crystal	space group	theory	interband ε_2 averaged over 800–2500 nm
ZnAu2Pd	P4/mmm, #123	r²SCAN	40
AuCaGe2	Cmcm, #63	r²SCAN	25
PtRh2B2	Cc, #9	r²SCAN	34
ordered YAs0.5P0.5	P4/mmm, #123	r²SCAN	5.9
Ag2TeSe2	C2/m, #12	r²SCAN+rVV10	11
CuMgSrSi2	I-4m2, #119	r²SCAN	8.8
PtCa3Si3	C2/m, #12	r²SCAN	15
AlRu5Ti4	P4/mmm, #123	r²SCAN	13
Mg3Rh2Ag2	Cmmm	r²SCAN	35
FeB-type HfB	Pnma	r²SCAN	12
Ag2Rh2La3Ge4	Immm, #71	r²SCAN	25
MgCa2Si2	P4/mbm, #127	r²SCAN	13
NbTa2P	Cmcm, #63	r²SCAN	47
RuLiO2	Pnnm, #58	r²SCAN	12
Ga4Cu2Ti3	C2/m, #12	r²SCAN	31
RhNiLaGe2	P4/nmm, #129	r²SCAN	37
In2RuLa	Cmcm, #63	r²SCAN	22
InRu3Zr2	P4/mmm, #123	r²SCAN	14
ZnPt3Pd2	Fddd, #70	r²SCAN	75
CoFe4V5	P4/mmm, #123	r²SCAN	43
ordered V2In0.5Al0.5	P4/mmm, #123	r²SCAN	21
Ir2BaBP	I4mm, #107	r²SCAN	16
Ga2Pt2FeMnTi2	P-4m2, #115	r²SCAN	31
SnPdTe	Pca21, #29	r²SCAN	27